Simulation summary

Calculations on the reaction O-H* + Ru(tmm)(CO)3 → O-Ru(CO)3(tmm·H)* (Ru(tmm)(CO)3 = tricarbonyl(trimethylenemethane)ruthenium) on hydroxylated monoclinic HfO2(-111) surface with 2.3 terminal and 2.3 bridging OH groups per nm² (at a gas pressure of 10 Pa, in a 1.31 nm² simulation cell) with transition-state theory on rev-vdW-DF2//r2SCAN+rVV10 (remark: this method missed its lab check on sticking probabilities; a lower path may exist; includes a surface proton's move; the adsorbed and transition states count from slightly different forms of the surface; the product can fall back, so it assumes a further step that takes 1 s; the reference surface relaxed to a lower form; the surface rearranged as it relaxed; with estimated vibrations) yield a log10 of the site-normalised net rate (s⁻¹) at 150 °C, parallel reactions not considered of -12.5, a log10 of the site-normalised net rate (s⁻¹) at 250 °C, parallel reactions not considered of -13.0, a log10 of the site-normalised net rate (s⁻¹) at 350 °C, parallel reactions not considered of -13.4 and a log10 of the site-normalised net rate (s⁻¹) at 450 °C, parallel reactions not considered of -13.6.
With transition-state theory on optB88-vdW//r2SCAN+rVV10, we obtain for the reaction [C6H6N]* + Ru(EtCp)(NC4H4) → EtCp* + [C6H6N]Ru(NC4H4) (Ru(EtCp)(NC4H4) = (ethylcyclopentadienyl)(pyrrolyl)ruthenium) at a full inhibitor layer of aniline (bound by aniline → C6H6N* + ½ H2; 4.5 per nm²) on clean TiN(100) surface (at a gas pressure of 10 Pa, in a 1.78 nm² simulation cell) (remark: not checked against measurements; from a constrained structure, not a true saddle; its electronic state is in doubt; the final products' energy is unknown; with estimated vibrations) a log10 of the site-normalised net rate (s⁻¹) at 150 °C, parallel reactions not considered of -71.3, a log10 of the site-normalised net rate (s⁻¹) at 250 °C, parallel reactions not considered of -57.9 and a log10 of the site-normalised net rate (s⁻¹) at 350 °C, parallel reactions not considered of -48.7.
With transition-state theory on r2SCAN+rVV10, we obtain for the reaction O-[C3H9Si]* + Ir(MeCp)(chd) → O-Ir(chd)* + [C3H9Si]MeCp (Ir(MeCp)(chd) = (1,3-cyclohexadiene)(methylcyclopentadienyl)iridium) at a full inhibitor layer of (dimethylamino)trimethylsilane (bound by SiMe3(NMe2) + H* → SiC3H9* + C2H7N; 0.7 per nm²) on methylated amorphous SiO2 (a model of SiOCH), with 2.8 Si-CH3 and 1.4 OH per nm² (1.45 nm² cell, gas at 10 Pa) (remark: not checked against measurements; a higher saddle may lie on the way; one patch of a glass that a learned potential made; the slab may have a lower form; with estimated vibrations) a log10 of the first-order pre-exponential factor for reaction of the adsorbed species in s⁻¹ at 250 °C of 13.2 and a log10[k(250 °C)/s⁻¹] for the adsorbed precursor state reacting of -18.9.